{"compound": "TlKAsSe3", "space_group": "Pmmn", "method": "r2SCAN+rVV10", "principal component of the electric field gradient at the potassium site [×10²¹ V/m²]": 0.70, "asymmetry parameter η of the K EFG tensor": 0.57, "magnitude of the K quadrupole coupling constant [MHz]": 1.02, "frequency of the uppermost K NQR line [MHz]": 0.536, "principal component of the electric field gradient at the thallium site [×10²¹ V/m²]": 4.24, "asymmetry parameter η of the Tl EFG tensor": 0.42}
{"compound": "NaHg6In", "space_group": "Cmmm", "method": "r2SCAN", "free-carrier plasma energy without interband screening [eV]": 5.40, "unscreened plasma energy (minimum over polarisation directions) [eV]": 5.33, "energy of the lowest plasmon mode [eV]": 7.72, "negative of the ratio of the real to the imaginary part of the permittivity at 633 nm": 0.24, "solar absorptance of an opaque sample [%]": 31, "visible light transmittance of a 10 nm film [%]": 19}
{"compound": "Pt3Ir2V3", "space_group": "Immm", "method": "r2SCAN", "g(EF) [per eV per atom]": 0.63}
{"compound": "SnGaY4", "space_group": "C2/c", "method": "r2SCAN", "bandgap calculated with spin–orbit coupling (SOC) [eV]": 0.00}
{"compound": "PdMoHf6", "space_group": "I4/mmm", "method": "r2SCAN", "Hf 5d orbital occupancy per atom": 3.0, "centroid of the occupied Hf 5d PDOS (EF = 0) [eV]": -1.58, "Mo 4d orbital occupancy per atom": 5.6, "centroid of the occupied Mo 4d PDOS (EF = 0) [eV]": -1.46, "Pd 4d orbital occupancy per atom": 9.1, "centroid of the occupied Pd 4d PDOS (EF = 0) [eV]": -4.04}
{"compound": "SnRh2Sc3", "space_group": "P4/mmm", "method": "r2SCAN", "interband ε2 at 3 eV": 12, "interband ε2 at 5 eV": 10}
{"compound": "PuLu4N5", "space_group": "I4/mmm", "method": "r2SCAN", "Pu spin moment magnitude (with SOC) [μB]": 3.88}
{"compound": "YPd4In", "space_group": "F-43m", "method": "r2SCAN", "ε1 at 633 nm": -2.8, "imaginary relative permittivity (2nk) at 633 nm": 20}
{"compound": "Ba6Si2Bi", "space_group": "Immm", "method": "r2SCAN", "shortest Si–Si distance [Å]": 2.46, "Ba–Si nearest-neighbor distance [Å]": 3.31, "Ba–Bi nearest-neighbor distance [Å]": 3.63}
{"compound": "ZnAuIrNb", "space_group": "P4mm", "method": "r2SCAN", "volume per atom [Å³/atom]": 15.6}
{"compound": "Fe4PrB4", "space_group": "P4_2/n", "method": "r2SCAN", "Pr 5d partial density of states at the Fermi level per eV per Pr atom": 0.35, "Fe 3d partial density of states at the Fermi level per eV per Fe atom": 0.75, "B 2p partial density of states at the Fermi level per eV per B atom": 0.086}
{"compound": "ZrLi2GeTe4", "space_group": "P2/m", "method": "r2SCAN+rVV10", "interband ε2 at 0.5 eV": 0.07, "interband ε2 at 0.75 eV": 1.7, "interband ε2 at 1 eV": 5.7, "interband ε2 at 1.25 eV": 6.7, "interband ε2 at 1.5 eV": 19, "interband ε2 at 2 eV": 9.6}
{"compound": "Rb2CsBr3", "space_group": "Immm", "method": "r2SCAN+rVV10", "electron effective mass [m0]": 0.39}
{"compound": "AuPd2Mg2", "space_group": "Cmc2_1", "method": "r2SCAN", "ωp [eV]": 5.00, "root mean square (RMS) electron velocity on the Fermi surface [×10⁵ m/s]": 8.11, "λ × ρ0 [×10⁻¹⁶ Ω m²]": 17.1, "plasma frequency along the direction where it is lowest [eV]": 4.19, "plasma frequency along the direction where it is highest [eV]": 5.70, "figure of merit ρλ along the optimal transport axis [×10⁻¹⁶ Ω m²]": 14.2}
{"compound": "KAuTe3", "space_group": "C2/c", "method": "r2SCAN+rVV10", "principal component of the electric field gradient at the potassium site [×10²¹ V/m²]": -0.96, "asymmetry parameter η of the K EFG tensor": 0.55, "magnitude of the K quadrupole coupling constant [MHz]": 1.40, "frequency of the uppermost K NQR line [MHz]": 0.733}
{"compound": "Y4CSe", "space_group": "C2/c", "method": "r2SCAN", "formation energy [eV per atom]": -0.86}
{"compound": "Ba2CaPd4Bi3", "space_group": "P-4m2", "method": "r2SCAN+rVV10", "mean Bader effective charge QB of Ba [e]": 1.26, "mean Bader effective charge QB of Ca [e]": 1.32, "mean Bader effective charge QB of Pd [e]": -0.76, "mean Bader effective charge QB of Bi [e]": -0.26}
{"compound": "HfLi2O3", "space_group": "C2/c", "method": "r2SCAN", "dE_g/dP [meV/GPa]": -16.8, "calculated derivative of the band gap with respect to ln V [eV]": 1.66, "calculated aV (lowest direct gap) [eV]": 0.62, "bulk modulus of elasticity [GPa]": 98.9}
{"compound": "Mn6C2N", "space_group": "P-31m", "method": "r2SCAN", "avg. Im ε_inter for λ from 800 to 2500 nm": 29}
{"compound": "Pt7La3Si4", "space_group": "C2/m", "method": "r2SCAN", "lightness (L*)": 75, "a*": -2, "b* (CIELAB color)": -1, "C* value in CIELAB color space": 2}
{"compound": "Zn11RhLa", "space_group": "C2/m", "method": "r2SCAN", "free-carrier plasma energy without interband screening [eV]": 4.21, "unscreened plasma energy (minimum over polarisation directions) [eV]": 3.55, "energy of the lowest plasmon mode [eV]": 12.57, "negative of the ratio of the real to the imaginary part of the permittivity at 633 nm": 0.25, "solar absorptance of an opaque sample [%]": 33, "visible light transmittance of a 10 nm film [%]": 19}
{"compound": "Zn2CuNi", "space_group": "P4/mmm", "method": "r2SCAN", "maximum ρλ over the transport axes [×10⁻¹⁶ Ω m²]": 9.35}
{"compound": "double perovskite Ba2NaIO6", "method": "r2SCAN", "K/μ": 1.63, "P-wave velocity VP [km/s]": 5.17, "transverse acoustic velocity [km/s]": 3.01, "average sound speed v_avg [km/s]": 3.34, "θD [K]": 407, "minimum lattice thermal conductivity κ_min [W m⁻¹ K⁻¹]": 1.0}
{"compound": "SnYSr2O6", "space_group": "P2_1/c", "method": "r2SCAN", "principal component of the electric field gradient at the strontium site [×10²¹ V/m²]": -4.04, "asymmetry parameter η of the Sr EFG tensor": 0.12, "magnitude of the Sr quadrupole coupling constant [MHz]": 29.8, "frequency of the uppermost Sr NQR line [MHz]": 4.96, "principal component of the electric field gradient at the yttrium site [×10²¹ V/m²]": 2.24, "asymmetry parameter η of the Y EFG tensor": 0.83}
{"compound": "LaCuAuSn2", "space_group": "P4/nmm", "method": "r2SCAN", "interband ε2 at 3 eV": 12, "interband ε2 at 5 eV": 7.2}
{"compound": "BaCeCuS3", "space_group": "Cmcm", "method": "r2SCAN+rVV10", "volume per atom [Å³/atom]": 24.3}
{"compound": "ordered Cs1.5Rb0.5ThTe3", "space_group": "C2/m", "method": "r2SCAN+rVV10", "formation energy [eV per atom]": -1.45}
{"compound": "Tc2O7", "space_group": "Pbca", "method": "r2SCAN+rVV10 shifted to the HSE06 gap", "direct absorption edge (α = 1 μm⁻¹) [eV]": 4.00, "calculated onset–gap separation (E_onset − E_gap) [eV]": 0.01, "direct absorption edge (α = 10 μm⁻¹) [eV]": 4.25, "direct contribution to the absorption coefficient at 589 nm [per μm]": 0.00, "ideal solar cell efficiency η (thickness L = 0.5 μm, direct absorption) [%]": 0.0}
{"compound": "CuAu6Zn", "space_group": "P4/mmm", "method": "r2SCAN", "ε1 at 633 nm": -12, "imaginary relative permittivity (2nk) at 633 nm": 3.9}
{"compound": "Zn5Cu7Sr", "space_group": "Imm2", "method": "r2SCAN", "free-carrier plasma energy without interband screening [eV]": 5.66, "unscreened plasma energy (minimum over polarisation directions) [eV]": 5.31, "energy of the lowest plasmon mode [eV]": 11.87, "negative of the ratio of the real to the imaginary part of the permittivity at 633 nm": 1.5, "solar absorptance of an opaque sample [%]": 24, "visible light transmittance of a 10 nm film [%]": 33}
{"compound": "CuNa2Sb2", "space_group": "C2/m", "method": "r2SCAN+rVV10", "interband ε2 at 0.5 eV": 14, "interband ε2 at 0.75 eV": 10, "interband ε2 at 1 eV": 6.8, "interband ε2 at 1.25 eV": 5.2, "interband ε2 at 1.5 eV": 6.6, "interband ε2 at 2 eV": 11}
{"compound": "Nb8Li7O24", "space_group": "P1", "method": "r2SCAN", "single-crystal elastic constant C44 [GPa]": 65.2, "single-crystal elastic constant C55 [GPa]": 58.0, "single-crystal elastic constant C66 [GPa]": 67.9, "single-crystal elastic constant C14 [GPa]": -4.8, "single-crystal elastic constant C15 [GPa]": 7.1, "single-crystal elastic constant C16 [GPa]": 7.3}